Calculated properties

[DFT-LDA] Rh3Al5 (Cmm2), on the lattice of Ag3Al5: density of states within about 0.2 eV of the Fermi level = 0.517 states/eV per atom
[rVV10] Ge₂MnSe₄ (#166), pressure: 2 GPa: density of states within about 0.2 eV of the Fermi level = 0.436 states/eV per atom, spin polarisation near the Fermi level = -28.09 %, largest spin moment on one atom = 2.881 μB
[HSE] L12 ZnPt₃ (#221) (remark: doubtful): density of states within about 0.2 eV of the Fermi level = 0.707 states/eV per atom, mean Fermi velocity = 4.915 10⁵ m/s
[MS1] TiMo2TaSi4 (Pmm2), +1.5% uniaxial strain along [010]: density of states within about 0.2 eV of the Fermi level = 0.436 states/eV per atom, energy relative to the unstrained cell = 2.688 meV/atom, uniaxial stress, positive in tension = 3.950 GPa
[GGA-PBEsol] WGe2 (P6222): density of states within about 0.2 eV of the Fermi level = 0.297 states/eV per atom
[r²SCAN] Au5Cu (Pmmm): density of states within about 0.2 eV of the Fermi level = 0.265 states/eV per atom, Drude plasma energy (mean over directions) = 8.601 eV, resistivity times mean free path, ρλ (mean over directions) = 8.754 10⁻¹⁶ Ω m²
[r²SCAN] Au5Tl (Cmmm): density of states within about 0.2 eV of the Fermi level = 0.285 states/eV per atom
[DFT-LDA] ZnPd2Cu (Fm-3m): density of states within about 0.2 eV of the Fermi level = 0.173 states/eV per atom, mean Fermi velocity = 9.568 10⁵ m/s
[r2SCAN+D3(BJ)] ordered PtSSe₀.₅Te₀.₅ (#6), [010], [100] shear strain component = +1.5%: density of states within about 0.2 eV of the Fermi level = 0.177 states/eV per atom, energy relative to the unstrained cell = 0.534 meV/atom, shear stress = 0.543 GPa
[r²SCAN] Lu₂NiZn (#225): density of states within about 0.2 eV of the Fermi level = 0.512 states/eV per atom, mean Fermi velocity = 5.428 10⁵ m/s, Drude plasma energy (mean over directions) = 4.699 eV, resistivity times mean free path, ρλ (mean over directions) = 13.00 10⁻¹⁶ Ω m²
[r²SCAN] ZrIrCu (#63), pressure: 10 GPa: density of states within about 0.2 eV of the Fermi level = 0.539 states/eV per atom
[r2SCAN+rVV10] ordered Cs₀.₅K₀.₅InPb (#99), [100], [001] shear strain component = +1.12% (remark: doubtful): density of states within about 0.2 eV of the Fermi level = 0.175 states/eV per atom
[vdW-DF-C09] BaMg₂Au (#63) (remark: doubtful): density of states within about 0.2 eV of the Fermi level = 0.509 states/eV per atom
[DFT-LDA] Ti₂CuPd₅ (#139): density of states within about 0.2 eV of the Fermi level = 1.231 states/eV per atom, spin polarisation near the Fermi level = 36.34 %, largest spin moment on one atom = 0.306 μB
[r²SCAN] BaAgSi (#194): density of states within about 0.2 eV of the Fermi level = 0.759 states/eV per atom, Drude plasma energy (mean over directions) = 4.311 eV, Drude plasma energy (in the basal plane) = 5.139 eV, Drude plasma energy (along c) = 1.712 eV, resistivity times mean free path, ρλ (mean over directions) = 15.89 10⁻¹⁶ Ω m², resistivity times mean free path, ρλ (in the basal plane) = 11.78 10⁻¹⁶ Ω m²
[SOGGA11] NiAg₃In₂ (#6), using the AuAg₃In₂ cell parameters: density of states within about 0.2 eV of the Fermi level = 0.426 states/eV per atom
[HSE] Sr₂Ag₃Al (#8), using the Sr₂Zn₃Al cell parameters: density of states within about 0.2 eV of the Fermi level = 0.497 states/eV per atom
[GGA-PBEsol] NbMo3 (P42/mmc): density of states within about 0.2 eV of the Fermi level = 0.731 states/eV per atom, shear modulus (Hill average) = 71.77 GPa, Young's modulus (Hill average) = 196.5 GPa, elastic constant C11 = 443.0 GPa, elastic constant C12 = 162.3 GPa, elastic constant C13 = 152.0 GPa
[rVV10] Ba₂Cu₂CoO₂Se₂ (#139): density of states within about 0.2 eV of the Fermi level = 0.476 states/eV per atom, spin polarisation near the Fermi level = -55.85 %, largest spin moment on one atom = 1.796 μB
[GGA-PBEsol] IrGe (#198): density of states within about 0.2 eV of the Fermi level = 0.174 states/eV per atom, shear modulus (Hill average) = 58.69 GPa, Young's modulus (Hill average) = 162.2 GPa, elastic constant C11 = 316.3 GPa, elastic constant C12 = 184.8 GPa, elastic constant C44 = 54.41 GPa
[HSE] YZr₂N₃ (#139), under biaxial strain of +0.5% in the (001) plane: density of states within about 0.2 eV of the Fermi level = 0.201 states/eV per atom, energy relative to the unstrained cell = 1.037 meV/atom, mean in-plane stress, positive in tension = 2.567 GPa
[HSEsol] Lu₂AlSi₂ (#71): density of states within about 0.2 eV of the Fermi level = 0.329 states/eV per atom
[GGA-PBEsol] SrPt₂ZnCd (#119), using the SrPt₂ZnIn cell parameters: density of states within about 0.2 eV of the Fermi level = 0.391 states/eV per atom, Drude plasma energy (mean over directions) = 5.002 eV, Drude plasma energy (in the basal plane) = 4.609 eV, Drude plasma energy (along c) = 5.708 eV, resistivity times mean free path, ρλ (mean over directions) = 15.23 10⁻¹⁶ Ω m², resistivity times mean free path, ρλ (in the basal plane) = 18.18 10⁻¹⁶ Ω m²
[DFT-LDA] BaAu₂Sn₂ (#11) (remark: doubtful): density of states within about 0.2 eV of the Fermi level = 0.495 states/eV per atom